Computed values

When Sc4SbTe3 [I4/mmm] is calculated with DFT (r2SCAN), the plasma frequency is 4.0 eV, the ⟨v_F²⟩^(1/2) is 0.53 ×10⁶ m/s, the N(EF) for both spins is 0.56 per eV per atom, the λep is 0.40, the transport EPC parameter is 0.57 and the phonon energy at which the cumulative transport electron-phonon coupling reaches half its total is 14 meV.
We ran DFT (r2SCAN) on AlPSi [R3m, #160] and found that its distance between the nearest silicon and phosphorus atoms is 2.29 Å, its distance between the nearest aluminum and phosphorus atoms is 2.36 Å and its shortest Si–Si bond length is 2.36 Å.
We ran HSE06 + spin-orbit coupling on beta-AuSe and found that its intrinsic σ/τ along the most conductive axis at room temperature is 0.26 ×10¹⁸ per Ω m s, its intrinsic σ/τ along the most conductive axis at 600 K is 2.8 ×10¹⁸ per Ω m s, its intrinsic σ/τ along the most conductive axis at 900 K is 7.9 ×10¹⁸ per Ω m s, its undoped electrical conductivity over relaxation time along the second principal axis at room temperature is 0.20 ×10¹⁸ per Ω m s, its undoped electrical conductivity over relaxation time along the second principal axis at 600 K is 2.3 ×10¹⁸ per Ω m s and its undoped electrical conductivity over relaxation time along the second principal axis at 900 K is 6.6 ×10¹⁸ per Ω m s.
When Ca2O6PtRh [C2/m, #12] is calculated with PBEsol+U, the optical permittivity ε_opt is 12.0, the ionic part of the relative permittivity is 7.45, the n is 3.47, the optical birefringence is 2.135, the electronic zero-frequency reflectivity R(0) is 0.305 and the high-frequency polarizability α∞ is 20.8 Å³ per formula unit.